Calculated properties

PBEsol predicts that Al1 Mg6 Sn1 (P4/mmm) (constrained to the Mg₆GaAl lattice) has a phonon resistivity ρph perpendicular to c at T = 300 K of 6.412 uOhm cm, a c-axis ρe-ph at 300 K of 7.080 uOhm cm, a λep of 0.333 and a mean free path of electrons at 300 K of 15.85 nm.
r2SCAN gives Au2 Ba1 Ga2 (I4/mmm) a phonon resistivity ρph perpendicular to c at T = 300 K of 26.89 uOhm cm, a c-axis ρe-ph at 300 K of 63.75 uOhm cm, a λep of 0.854 and a mean free path of electrons at 300 K of 4.195 nm.
PBEsol gives Pd1 Sb3 Zr2 (P4̄m2) a phonon resistivity ρph perpendicular to c at T = 300 K of 28.13 uOhm cm, a c-axis ρe-ph at 300 K of 185.0 uOhm cm, a λep of 0.454 and a mean free path of electrons at 300 K of 5.503 nm.
r2SCAN predicts that Ca1 N1 Pt1 Si1 (P4/nmm) has a phonon resistivity ρph perpendicular to c at T = 300 K of 29.12 uOhm cm, a c-axis ρe-ph at 300 K of 53.97 uOhm cm, a λep of 0.395 and a mean free path of electrons at 300 K of 8.592 nm.
r2SCAN predicts that Mo1 N1 V1 (P4/nmm) has a phonon resistivity ρph perpendicular to c at T = 300 K of 59.60 uOhm cm, a c-axis ρe-ph at 300 K of 102.7 uOhm cm, a λep of 0.901 and a mean free path of electrons at 300 K of 2.197 nm.
r2SCAN gives ZrCuAl (P63/mmc) (on the lattice of TiCuAl) (remark: doubtful) a phonon resistivity ρph perpendicular to c at T = 300 K of 115.3 uOhm cm, a c-axis ρe-ph at 300 K of 16.80 uOhm cm, a λep of 0.916 and a mean free path of electrons at 300 K of 2.304 nm.
r2SCAN gives Ge1 Lu1 S1 (P4/nmm) a phonon resistivity ρph perpendicular to c at T = 300 K of 14.25 uOhm cm, a c-axis ρe-ph at 300 K of 258.3 uOhm cm, a λep of 0.569 and a mean free path of electrons at 300 K of 7.720 nm.
r2SCAN gives Ir1 Ru1 Si2 Sr1 (I4̄m2) a phonon resistivity ρph perpendicular to c at T = 300 K of 27.04 uOhm cm, a c-axis ρe-ph at 300 K of 15.44 uOhm cm, a λep of 0.303 and a mean free path of electrons at 300 K of 8.182 nm.
r2SCAN gives Al1 Ni2 Sr1 (R3̄m) a phonon resistivity ρph perpendicular to c at T = 300 K of 9.635 uOhm cm, a c-axis ρe-ph at 300 K of 73.28 uOhm cm, a λep of 0.274 and a mean free path of electrons at 300 K of 9.682 nm.
r2SCAN gives Ag1 Rh2 Sc1 (P4/mmm) a phonon resistivity ρph perpendicular to c at T = 300 K of 29.24 uOhm cm, a c-axis ρe-ph at 300 K of 31.59 uOhm cm, a λep of 0.551 and a mean free path of electrons at 300 K of 3.041 nm.
r2SCAN gives ordered W₀.₅Mo₀.₅Si₂ (P4/mmm) a phonon resistivity ρph perpendicular to c at T = 300 K of 15.69 uOhm cm, a c-axis ρe-ph at 300 K of 10.65 uOhm cm, a λep of 0.087 and a mean free path of electrons at 300 K of 42.32 nm.
r2SCAN gives Hf1 Zr2 (P6̄m2) a phonon resistivity ρph perpendicular to c at T = 300 K of 45.95 uOhm cm and a mean free path of electrons at 300 K of 3.351 nm.
r2SCAN gives Al1 C1 Zr6 (R3̄) (remark: doubtful) a phonon resistivity ρph perpendicular to c at T = 300 K of 157.9 uOhm cm, a c-axis ρe-ph at 300 K of 118.8 uOhm cm, a λep of 0.788 and a mean free path of electrons at 300 K of 1.464 nm.
r2SCAN predicts that Cu1 Hf1 Ti1 (P4/mmm) has a phonon resistivity ρph perpendicular to c at T = 300 K of 38.52 uOhm cm, a c-axis ρe-ph at 300 K of 64.45 uOhm cm, a λep of 0.367 and a mean free path of electrons at 300 K of 5.076 nm.
r2SCAN predicts that SrMgZnGa2 (I-4m2) has a phonon resistivity ρph perpendicular to c at T = 300 K of 16.66 uOhm cm, a c-axis ρe-ph at 300 K of 10.33 uOhm cm, a λep of 0.368 and a mean free path of electrons at 300 K of 10.55 nm.
r2SCAN predicts that Co2 Ge1 Ni1 Si1 (P6̄m2) has a phonon resistivity ρph perpendicular to c at T = 300 K of 15.10 uOhm cm, a c-axis ρe-ph at 300 K of 27.27 uOhm cm, a λep of 0.261 and a mean free path of electrons at 300 K of 6.602 nm.
PBEsol predicts that C1 Ta1 Zr1 (P31m) (constrained to the TaNbC lattice) has a phonon resistivity ρph perpendicular to c at T = 300 K of 67.19 uOhm cm, a c-axis ρe-ph at 300 K of 58.62 uOhm cm, a λep of 0.453 and a mean free path of electrons at 300 K of 3.248 nm.
PBEsol predicts that Ag2 Al1 Ba1 (R3̄m) (constrained to the BaCu₂Al lattice) has a phonon resistivity ρph perpendicular to c at T = 300 K of 12.07 uOhm cm, a c-axis ρe-ph at 300 K of 52.88 uOhm cm, a λep of 0.424 and a mean free path of electrons at 300 K of 8.217 nm.
r2SCAN gives Al1 Ni2 Zr1 (P6₃/mmc) a phonon resistivity ρph perpendicular to c at T = 300 K of 21.41 uOhm cm, a c-axis ρe-ph at 300 K of 29.05 uOhm cm, a λep of 0.440 and a mean free path of electrons at 300 K of 4.964 nm.
PBEsol predicts that Al4 Cu1 Mo1 (I4/mmm) (constrained to the TiCuAl₄ lattice) has a phonon resistivity ρph perpendicular to c at T = 300 K of 12.18 uOhm cm, a c-axis ρe-ph at 300 K of 10.55 uOhm cm, a λep of 0.165 and a mean free path of electrons at 300 K of 23.11 nm.
PBEsol predicts that H2 In2 Sr1 (P3̄m1) (remark: doubtful) has a phonon resistivity ρph perpendicular to c at T = 300 K of 50.51 uOhm cm, a c-axis ρe-ph at 300 K of 53.37 uOhm cm, a λep of 0.118 and a mean free path of electrons at 300 K of 27.53 nm.
r2SCAN predicts that Ba2 Pd1 Sr2 (P4/mmm) has a phonon resistivity ρph perpendicular to c at T = 300 K of 30.91 uOhm cm, a c-axis ρe-ph at 300 K of 49.73 uOhm cm, a λep of 0.188 and a mean free path of electrons at 300 K of 10.63 nm.
r2SCAN predicts that Ag1 As2 Ba2 Ni1 (P6̄m2) (remark: doubtful) has a phonon resistivity ρph perpendicular to c at T = 300 K of 26.32 uOhm cm, a c-axis ρe-ph at 300 K of 7144 uOhm cm, a λep of 0.436 and a mean free path of electrons at 300 K of 10.98 nm.
r2SCAN predicts that TaW2MoP4 (P-6m2) has a phonon resistivity ρph perpendicular to c at T = 300 K of 20.93 uOhm cm, a c-axis ρe-ph at 300 K of 14.20 uOhm cm, a λep of 0.324 and a mean free path of electrons at 300 K of 8.020 nm.
PBEsol predicts that B2 Ir3 Y1 (P6/mmm) has a phonon resistivity ρph perpendicular to c at T = 300 K of 78.51 uOhm cm, a c-axis ρe-ph at 300 K of 22.77 uOhm cm, a λep of 0.866 and a mean free path of electrons at 300 K of 4.504 nm.
r2SCAN gives Ag1 Sc2 Zr2 (I4/mmm) a phonon resistivity ρph perpendicular to c at T = 300 K of 72.45 uOhm cm, a c-axis ρe-ph at 300 K of 117.1 uOhm cm, a λep of 1.162 and a mean free path of electrons at 300 K of 2.090 nm.
r2SCAN predicts that tungsten semicarbide (W₂C) (P3̄1m) has a phonon resistivity ρph perpendicular to c at T = 300 K of 47.73 uOhm cm, a c-axis ρe-ph at 300 K of 45.35 uOhm cm, a λep of 1.137 and a mean free path of electrons at 300 K of 2.266 nm. Experimentally, W2C (phase not stated) has a resistivity of 80 μΩ cm. Experimentally, W2C (α) has a resistivity of 80 μΩ cm (298 K).
r2SCAN predicts that Co1 P2 Ru1 Zr1 (I4̄m2) has a phonon resistivity ρph perpendicular to c at T = 300 K of 45.38 uOhm cm, a c-axis ρe-ph at 300 K of 19.43 uOhm cm, a λep of 0.556 and a mean free path of electrons at 300 K of 4.283 nm.
r2SCAN gives Au2 Ba1 Mg1 Zn1 (I4̄m2) a phonon resistivity ρph perpendicular to c at T = 300 K of 15.65 uOhm cm, a c-axis ρe-ph at 300 K of 30.44 uOhm cm, a λep of 0.350 and a mean free path of electrons at 300 K of 9.562 nm.
r2SCAN predicts that Sr4As2N (I4/mmm) (remark: doubtful) has a phonon resistivity ρph perpendicular to c at T = 300 K of 46.60 uOhm cm, a c-axis ρe-ph at 300 K of 96.96 uOhm cm, a λep of 0.238 and a mean free path of electrons at 300 K of 7.497 nm.
r2SCAN predicts that ZrCuGa (P-6m2) has a phonon resistivity ρph perpendicular to c at T = 300 K of 24.10 uOhm cm, a c-axis ρe-ph at 300 K of 61.08 uOhm cm, a λep of 0.173 and a mean free path of electrons at 300 K of 14.30 nm.
r2SCAN predicts that Al3 Au1 Ru2 (P4/mmm) has a phonon resistivity ρph perpendicular to c at T = 300 K of 5.974 uOhm cm, a c-axis ρe-ph at 300 K of 8.328 uOhm cm and a mean free path of electrons at 300 K of 28.23 nm.